1. Mn at the Σ7 (111) twist grain boundary in fcc Cu, substituting for Cu, 0.86 solute atoms per nm²: r2SCAN + Landauer transport (remark: this method missed its lab check on pure metals' clean boundaries; the solute changed the boundary's structure; the functionals differ widely on the added resistance; what a magnetic solute adds depends strongly on the functional; may not be converged) spin-up specific resistance 0.207 fΩ m², spin-resolved specific resistance (spin down) 0.250 fΩ m²